Simulation summary

r2SCAN run on ZrScGdSrS6 (#26) finished: ρ = 4.33 g/cm³, formation energy with respect to competing phases = 67 meV/atom, cohesive energy = 5.46 eV per atom
r2SCAN run on CoGd3 (#62) finished: ρ = 8.24 g/cm³, formation energy with respect to competing phases = 26 meV/atom, cohesive energy = 4.21 eV per atom, D(EF) = 0.72 per eV per atom; vs expt.: density = 8.29 g/cm³ (Fe3C type, single crystal, X-ray density, single-crystal X-ray diffraction)
r2SCAN run on Pt3Ni (#164) finished: ρ = 18.51 g/cm³, formation energy with respect to competing phases = 16 meV/atom, cohesive energy = 5.51 eV per atom, D(EF) = 0.75 per eV per atom
r2SCAN run on Mg8Si7PoF48 (#2) finished: ρ = 3.41 g/cm³, formation energy with respect to competing phases = 21 meV/atom, cohesive energy = 4.90 eV per atom
r2SCAN run on CdMg8Na7OF23 (#6) finished: ρ = 3.44 g/cm³, formation energy with respect to competing phases = 28 meV/atom, cohesive energy = 4.53 eV per atom
r2SCAN run on TaAsO4 (#14) finished: ρ = 6.51 g/cm³, formation energy with respect to competing phases = 28 meV/atom, cohesive energy = 5.96 eV per atom
r2SCAN run on TiBi2O5 (#36) finished: ρ = 7.31 g/cm³, formation energy with respect to competing phases = 14 meV/atom, cohesive energy = 5.00 eV per atom
r²SCAN+rVV10 run on Mg3Zn12AlOF31 (P1) finished: ρ = 4.71 g/cm³, formation energy with respect to competing phases = 22 meV/atom, cohesive energy = 4.14 eV per atom
HSE06 run on Bi12AuGa11O48 (C2/m) finished: ρ = 8.30 g/cm³, formation energy with respect to competing phases = 145 meV/atom
r2SCAN run on HfScGd2CaKO8 (#113) finished: ρ = 6.14 g/cm³, formation energy with respect to competing phases = 57 meV/atom, cohesive energy = 6.59 eV per atom
r2SCAN run on LaMnGe (P4/nmm) finished: ρ = 6.45 g/cm³, cohesive energy = 4.36 eV per atom
r2SCAN run on orthorhombic perovskite LuNdO3 finished: ρ = 8.52 g/cm³, formation energy with respect to competing phases = 12 meV/atom
r2SCAN run on Al2CdO4 (#62) finished: ρ = 5.82 g/cm³, formation energy with respect to competing phases = 51 meV/atom, cohesive energy = 5.47 eV per atom
r2SCAN run on ZrTe2 (Pnma) finished: ρ = 6.44 g/cm³, formation energy with respect to competing phases = 100 meV/atom, cohesive energy = 4.37 eV per atom; vs expt.: ZrTe2 (P-3m1): density = 6.38 g/cm³, cohesive energy = 4.58 eV per atom (heats of formation)
r2SCAN run on Hf8CsN11 (#164) finished: ρ = 7.49 g/cm³, formation energy with respect to competing phases = 277 meV/atom, cohesive energy = 6.69 eV per atom
r²SCAN+rVV10 run on LiLa3SnTe3 (P21/m) finished: ρ = 5.76 g/cm³, formation energy with respect to competing phases = 46 meV/atom, cohesive energy = 4.66 eV per atom, D(EF) = 0.05 per eV per atom
r²SCAN+rVV10 run on AlCuTe2 (#122) finished: ρ = 5.31 g/cm³, formation energy with respect to competing phases = -32 meV/atom, cohesive energy = 3.62 eV per atom; vs expt.: density = 5.5 g/cm³ (chalcopyrite)
r²SCAN0 run on BeMg15O16 (#131) finished: ρ = 3.55 g/cm³, formation energy with respect to competing phases = 790 meV/atom
r²SCAN+rVV10 run on Sn3ZnAg7GdTe4Se8 (#1) finished: ρ = 6.12 g/cm³, formation energy with respect to competing phases = 98 meV/atom, cohesive energy = 3.32 eV per atom
r²SCAN+rVV10 run on anatase (TiO2) finished: ρ = 3.91 g/cm³, cohesive energy = 6.91 eV per atom; vs expt.: density = 3.9 g/cm³ (anatase, specific gravity), cohesive energy = 6.5625 eV per atom (anatase, 0 K)
r²SCAN+rVV10 run on Y8C3N (#166) finished: ρ = 4.72 g/cm³, formation energy with respect to competing phases = 12 meV/atom, cohesive energy = 5.87 eV per atom, D(EF) = 0.49 per eV per atom
r²SCAN+rVV10 run on AgBaSF (#129) finished: ρ = 5.95 g/cm³, formation energy with respect to competing phases = -53 meV/atom, cohesive energy = 4.64 eV per atom
LDA run on Sn4PbBa3O12 (#99) finished: ρ = 7.88 g/cm³, formation energy with respect to competing phases = 17 meV/atom
vdW-DF-cx run on rhombohedral GeSe finished: ρ = 5.64 g/cm³, formation energy with respect to competing phases = -98 meV/atom; vs expt.: GeSe (orthorhombic, Pnma): density = 5.52 g/cm³
r2SCAN run on Cu4Ag12SbBr15 (#42) finished: ρ = 5.24 g/cm³, formation energy with respect to competing phases = 95 meV/atom, cohesive energy = 2.60 eV per atom
HSEsol run on Zn16Cd16OTe31 (#35) finished: ρ = 5.87 g/cm³, formation energy with respect to competing phases = 39 meV/atom
r2SCAN run on MgGa3Ru4B8O24 (#148) finished: ρ = 5.14 g/cm³, formation energy with respect to competing phases = 46 meV/atom, cohesive energy = 5.92 eV per atom, D(EF) = 0.17 per eV per atom
r²SCAN+rVV10 run on PbTe15S8O56 (#1), no spin finished: ρ = 4.76 g/cm³, cohesive energy = 4.04 eV per atom
r²SCAN+U run on BiFeB2O6 (#148) finished: ρ = 5.85 g/cm³, formation energy with respect to competing phases = 11 meV/atom
r2SCAN run on ReMo5 (#11) finished: ρ = 11.90 g/cm³, formation energy with respect to competing phases = 37 meV/atom, cohesive energy = 5.92 eV per atom, D(EF) = 0.74 per eV per atom
r2SCAN run on GaInCu2O4 (#164) finished: ρ = 6.36 g/cm³, formation energy with respect to competing phases = 66 meV/atom, cohesive energy = 4.41 eV per atom
r2SCAN run on WMgK4N4 (#23) finished: ρ = 3.75 g/cm³, formation energy with respect to competing phases = 45 meV/atom, cohesive energy = 3.76 eV per atom